First-principles data

| Formula | Space group | Method | Relative mass loss Δm/m_0 for the first O₂ release step [%] |
|---|---|---|---|
| RaBaPb₂O₆ | Imm2 | r2SCAN meta-GGA | 0.9 |